Within r2SCAN meta-GGA, monoclinic MgSc₂Nb₃N₆ (C2/m) is found to have a reflectivity (450 nm) of 42 %, a reflectivity (550 nm) of 51 %, a reflectivity (633 nm) of 59 % and a reflectivity (650 nm) of 59 %. trigonal NaTl₃Mn₂Cl₈ (P-3m1) was studied in r2SCAN+U+rVV10, where its formation enthalpy equals -1.44 eV/atom.